Calculated properties

dissociation of adsorbed SiH3Cl into adsorbed SiH3 and Cl on Br-covered, Si-terminated tetragonal MoSi2(112) (6.5 Br nm⁻²), slab cell with a surface area of 1.24 nm² by harmonic transition-state theory on RPBE//rev-vdW-DF2 (remark: the layer has a lower arrangement that the search missed; the barrier may be too high, as the path starts above the reactants' lowest state; the surface itself rearranges; the layer rearranges into a higher form than its reference, and a lower one may exist) -> base-10 logarithm of the reaction probability per incident gas molecule at 300 °C, if not blocked by the layer -30.8
amorphous oxide with a metal composition of In:Ga:Zn = 2:1:3, O atom (bonded to 1 In and 3 Zn; to 1 In and 4 Zn without the defect; 3.96 Å from the defect) at an O vacancy (charge +2; the missing O was bonded to 1 Ga and 3 Zn; nearest metals Zn at 2.2 Å, Ga at 2.2 Å, Zn at 2.2 Å, Zn at 2.6 Å and Ga at 3.2 Å) by r2SCAN meta-GGA (remark: not checked against measurements; a learned potential made the glass; includes a lasting rearrangement of the glass; without the cell's charged background, about 0.2 eV higher per unit of positive charge; with the core hole its sign may differ) -> O 1s binding energy shift in the initial-state approximation, relative to the O mean in the pristine film 0.40 eV, initial-state ΔBE(O 1s) vs. the same atom without the defect -0.18 eV
O vacancy near the interface of amorphous SiO2 on single-layer MoS2, 3.2 Å into the amorphous SiO2 from interface 1, total charge 0, reaction: Si-Si + H2O → Si-OH + H-Si by HISS + transition-state theory with a kT/h prefactor (remark: one path at one site in one model; an end point may not be fully relaxed; may include a change elsewhere in the stack; the reactants have a lower arrangement; not checked against measurements) -> log₁₀ of the forward reaction rate (s⁻¹) including zero-point energy at 125 °C -1.7, log₁₀ of the forward reaction rate (s⁻¹) including zero-point energy at 400 °C 4.5
wurtzite ZnO in P63mc, vacancy of O next to a vacancy of Zn, net spin 1 μB at charge +1 and 0 μB at charge 0 by HISS + one-dimensional multiphonon theory with HSE06 coupling (remark: other routes probably dominate; such values missed their lab check badly, and real capture can be far faster) -> direct non-radiative multiphonon capture cross-section for electrons at 300 K, defect initially in charge state +1 1.1e-20 cm²
amorphous oxide with a metal composition of In:Ga:Zn = 10:1:1, In atom (bonded to 5 O; 2.61 Å from the defect) at interstitial H (charge -1; as a hydroxyl; nearest metals In at 2.6 Å, In at 2.6 Å, In at 2.7 Å, In at 2.8 Å and In at 3.1 Å) by LAK on r2SCAN geometries (remark: such values missed their lab check, which had only other elements; a learned potential made the glass; it may ionize in a larger cell; metals trap two of the electrons, and in HSE06 such forms are almost never as stable as charge +1) -> ¹¹⁵In nuclear quadrupole coupling constant (C_Q) -194 MHz
hexagonal La2O3 in P-3m1, Co on La's site, net spin 4 μB at charge 0 and 3 μB at charge -1 by HISS (remark: the host also self-traps holes; such values missed their lab check) -> vertical emission energy for radiative hole capture at charge state -1 0.92 eV, E_abs for hole photoemission to the valence band from q = 0 (vertical) 3.70 eV
reaction HI* → H* + I* on Ru/Si-terminated CsCl-type RuSi(110) precovered with 5.1 I per nm², slab cell with a surface area of 0.97 nm² by optB88-vdW//rev-vdW-DF2 (remark: not checked against measurements; the layer rearranges into a higher form than its reference, and a lower one may exist) -> energy of reaction with all species adsorbed separately -0.35 eV
wurtzite aluminum nitride in No. 186, Ru substituting for Al, charge 0, spin 1/2, about C1 symmetry, nucleus: Al with 4 N at 1.84 to 1.89 Å, 3.21 Å from the atom with the most spin by HSE06 hybrid DFT (remark: the isotropic part lacks core polarization) -> isotropic component of the aluminum-27 hyperfine interaction 17.0 MHz, ²⁷Al anisotropic hyperfine constant b (A∥ = a + 2b) 1.49 MHz
amorphous In-Zn oxide (In:Zn = 5:1), Zn atom (bonded to 4 O; 3.86 Å from the defect) at interstitial H (charge +1; as a hydroxyl; nearest metals Zn at 2.4 Å, In at 2.6 Å, In at 2.7 Å, In at 2.8 Å and Zn at 2.8 Å) by LAK on r2SCAN geometries (remark: such values missed their lab check; a learned potential made the glass) -> ⁶⁷Zn quadrupole coupling constant (C_Q) 24.9 MHz
extra H atom at an interstitial site near the amorphous Al2O3/amorphous Si3N4 interface, 4.0 Å deep in the amorphous Si3N4 measured from interface #2, number of N bonds 1 for charge +1 e and 1 for charge -1 e by HISS (remark: one site in one model; one charge is only metastable; the H stays a proton, with its electrons on the stack's own atoms; the same calculation in HSE06 missed its lab check) -> Fermi level above the amorphous Si3N4 VBM at which charge states +1 and 0 have equal formation energy 5.94 eV
elementary step AlH3I* → AlH3* + I* on the Al/Cu-terminated θ-CuAl2(101) surface by rev-vdW-DF2 (remark: this method missed its lab check) -> Ea from the adsorbed reactant 0.16 eV
HfN in Fm-3m, dissolved Y, rich limits set by the pure elements or spontaneous vacancies, ignoring other compounds by RPBE on r2SCAN geometries (remark: the same calculation in r2SCAN missed its lab check) -> activation energy for Hf-vacancy-mediated diffusion at equilibrium under Hf-rich conditions, referenced to the most stable site 5.09 eV, Q (V_Hf mechanism, equilibrium, N-rich, from the most stable site) 4.32 eV
Ge_1 on Ag(111) by transition-state theory on r2SCAN+rVV10 (remark: this method missed its lab check on barriers) -> Γ_hop per path in the easiest direction at 25 °C 9.2e+10 s⁻¹
2H-molybdenum disulfide, C–Ti complex (C_S–Ti_Mo), 2H polytype, at the measured lattice, charge 0, Cs symmetry, atom: the defect's C, with 2 Mo, 1 S and 1 Ti as neighbours by r2SCAN meta-GGA -> Einstein wavenumber ν̃_E in the stiffest direction with the remaining atoms held fixed 634 cm^-1, single-atom vibrational frequency along the axis of intermediate stiffness with all other atoms frozen 550 cm^-1, ν̃_E (softest axis, all other atoms fixed) 428 cm^-1
clean β-Ga2O3(010) slab, surface O atom (bonded to H and 2 Ga; 0.1 Å below the adsorbate-free surface's top heavy atom) beside the adsorbed product of the step H2 → H* + H* (H2 dissociates at a bond to H), at a coverage of 0.73/nm² by r2SCAN ΔSCF on r2SCAN+rVV10 geometries (remark: its lab check passed, but had no case like this; the surface is metastable, as it has a lower form; the product may have lower forms) -> binding energy Eb of the oxygen 1s level with respect to the vacuum level of the surface without adsorbates (calibrated to one measured line) 538.16 eV, binding energy offset of the oxygen 1s photoemission peak from the substrate's own peak 1.82 eV, O 1s initial-state shift vs. the substrate line 0.92 eV, screening component of the substrate-referenced oxygen 1s binding-energy shift 0.90 eV
Ru in P63/mmc, Cl-Cl pair (Cl off-centre on a vacant Ru site), 96-site supercell, 2.75 Å apart, on lattice sites 2.65 Å apart, sharing no host neighbours, each Cl beside 4 Ru by PBEsol on rescaled r2SCAN geometries (remark: the same calculation in r2SCAN missed its lab check on indium's pairs in Cu and Ag; may include binding to the vacancy beside Cl) -> pair binding energy (positive when binding is favorable) 0.995 eV
amorphous oxide with a metal composition of In:Ga:Zn = 2:1:1, O atom (bonded to 2 In and 1 Ga; 3.60 Å from the defect) at an O vacancy holding one H (charge -1; as H on metal; the missing O was bonded to 1 In, 1 Ga and 1 Zn; nearest metals Ga at 1.5 Å, In at 1.8 Å, Zn at 2.1 Å, In at 3.6 Å and In at 3.6 Å) by HSE06 on r2SCAN geometries (remark: such values missed their lab check; a learned potential made the glass; it may ionize in a larger cell; metals trap two of the electrons, and in HSE06 such forms are almost never as stable as charge +1) -> electric quadrupole coupling constant C_Q of the O-17 nucleus 5.23 MHz
the reactant complex of the gas-phase protolysis Al(NH2)Cl2 + NH3 → Al(NH2)2Cl + HCl, singlet by ωB97M-V//ωB97X-D3(BJ) (remark: not checked against measurements) -> enthalpy minus the summed enthalpies of the isolated reactants, all at 298 K -128.2 kJ mol⁻¹
La-substituted polar orthorhombic HfO2 with La on 6.25% of cation sites and 1.56% of the O sites vacant to compensate it, epitaxially strained to the (001) plane of the polar phase at +2% biaxial strain, in its own lowest-energy orientation, single Hf30La2O63 SQS by r2SCAN+rVV10 (remark: not checked against measurements) -> energy relative to the polar orthorhombic Pca2_1 film -15.8 meV per formula unit
amorphous In-Ga oxide (In:Ga = 1:1), O atom (bonded to 3 In and 1 Ga; to 3 In without the defect; 2.28 Å from the defect) at interstitial H (charge -1; as a hydroxyl; nearest metals In at 2.5 Å, In at 2.5 Å, In at 2.6 Å, In at 2.8 Å and Ga at 3.0 Å) by r2SCAN meta-GGA (remark: such values missed their lab check; a learned potential made the glass; metals trap two of the electrons, and in HSE06 such forms are almost never as stable as charge +1; includes a lasting rearrangement of the glass) -> electric quadrupole coupling constant C_Q of the O-17 nucleus -3.59 MHz, electric-field-gradient (EFG) asymmetry η 0.17
interstitial H near the interface of amorphous Y2O3 on amorphous SiO2, 5.6 Å into the amorphous Y2O3 from interface 2, bonded to 1 O + 1 Y at charge +1, bonded to 4 Y at charge -2, Fermi level at the VBM of amorphous Y2O3, against H2 molecules by r2SCAN meta-GGA (remark: one site in one model; its depth differs with its charge; not checked against measurements) -> E^f (q = -1) 2.11 eV, E^f (q = -2) 6.74 eV
carbon in No. 227, B–Ge complex (B_C–Ge_C), most stable geometry for each charge state by DD-r2SCAN -> lowest principal elastic dipole moment at charge 0 (positive sign: defect expands the lattice) 27.7 eV, P2 (q = 0), elastic dipole tensor eigenvalue with P1 ≤ P2 ≤ P3 (positive for expansion) 39.7 eV, largest principal value of the elastic dipole tensor in charge state 0 (positive for lattice expansion) 39.7 eV
CoSi2 film grown by thermal ALD from successive CoH(PF3)4, SiCl4 and H2 exposures, in that order, on Si-terminated CoSi2(111), doses: 10 Pa for 2 s then 100 Pa for 10 s then 100 Pa for 10 s, with 5 s purges by a mean-field microkinetic model on r2SCAN+rVV10//rev-vdW-DF2 (worse than guessing on published processes) (remark: this model missed its lab check; growth from the precursor alone may be false; no growth of CoSi2; that may be false, as this functional puts deposition too far uphill) -> net growth per cycle (GPC) of Co at 100 °C 0.00 atoms/nm², net growth per cycle (GPC) of Si at 100 °C 0.00 atoms/nm², net growth per cycle (GPC) of Co at 200 °C 0.00 atoms/nm², net growth per cycle (GPC) of Si at 200 °C 0.00 atoms/nm², net growth per cycle (GPC) of Co at 300 °C 0.00 atoms/nm², net growth per cycle (GPC) of Si at 300 °C 0.00 atoms/nm²
reaction Co(iPr-amd)2* → Co(iPr-amd)* + iPr-amd* on Co/Si-terminated CoSi(100) precovered with 1.9 N(CH3)2 per nm², 1.56 nm² cell, iPr-amd: N,N'-diisopropylacetamidinate by optB88-vdW//rev-vdW-DF2 (remark: the same calculation in rev-vdW-DF2 missed its lab check on clean surfaces' barriers; close to its periodic image, so may depend on the cell's size; the barrier may be far too high, as the path may not begin at the reactant's lowest pose; the surface itself rearranges; the layer rearranges into a higher form than its reference, and a lower one may exist; only an estimate, as no saddle converged) -> Ea from the adsorbed reactant 2.20 eV